Calculated properties

1. Ag$_{12}$In$_{2}$Sn [I4/m, No. 87]: PBEsol ΔE$_{f}$ -0.05 eV atom⁻¹
2. La$_{2}$Ni$_{3}$Si$_{2}$ [C2/m, No. 12]: r2SCAN+rVV10 (remark: doubtful: it includes the strain energy of another functional's geometry) ΔE$_{f}$ -0.61 eV atom⁻¹
3. Na$_{6}$CdGe$_{2}$ [C2/m, No. 12]: PET-OMat-S (machine-learned potential) ΔE$_{f}$ -0.11 eV atom⁻¹
4. Y2Au2Bi [P4/mbm]: optB88-vdW (remark: doubtful: it includes the strain energy of another functional's geometry) ΔE$_{f}$ -0.87 eV atom⁻¹
5. Ba$_{8}$La [I4/mmm, No. 139]: r2SCAN ΔE$_{f}$ 0.11 eV atom⁻¹
6. ZrTi$_{2}$N$_{3}$ [C2/m, No. 12]: PBEsol ΔE$_{f}$ -1.92 eV atom⁻¹
7. InTaOBr$_{4}$ [C2, No. 5]: r2SCAN+rVV10 (remark: doubtful: it includes the strain energy of another functional's geometry) ΔE$_{f}$ -1.58 eV atom⁻¹
8. IrRhAu$_{4}$Zn$_{10}$ [Cmmm, No. 65]: LDA (remark: doubtful: it includes the strain energy of another functional's geometry) ΔE$_{f}$ -0.25 eV atom⁻¹
9. Zr$_{2}$RhAu$_{6}$ [C2/m, No. 12]: HSE06 (remark: doubtful: it includes the strain energy of another functional's geometry) ΔE$_{f}$ -0.49 eV atom⁻¹
10. Ni$_{7}$Cu$_{5}$ [Pmm2, No. 25]: PBEsol ΔE$_{f}$ 0.02 eV atom⁻¹
11. ordered Ba$_{2}$Sn$_{0.5}$Ge$_{0.5}$O$_{4}$ [Pm, No. 6]: r2SCAN ΔE$_{f}$ -2.58 eV atom⁻¹
12. LaAuZn$_{2}$ [Cmcm, No. 63]: r2SCAN ΔE$_{f}$ -0.57 eV atom⁻¹
13. lead(IV) sulfide [Pa$\bar{3}$, No. 205]: WC (remark: doubtful: it includes the strain energy of another functional's geometry) ΔE$_{f}$ -0.30 eV atom⁻¹
14. CsMo$_{3}$S$_{3}$ [P6$_{3}$/m, No. 176]: PET-MAD-S 1.6 (machine-learned potential) ΔE$_{f}$ -1.00 eV atom⁻¹
15. LaNiGe$_{3}$ [I4mm, No. 107]: LDA (remark: doubtful: it includes the strain energy of another functional's geometry) ΔE$_{f}$ -0.68 eV atom⁻¹
16. ordered Cu$_{2}$CoSi$_{0.5}$Ge$_{0.5}$O$_{5}$ [Cm, No. 8]: MS-PBEl (remark: doubtful: it includes the strain energy of another functional's geometry) ΔE$_{f}$ -1.11 eV atom⁻¹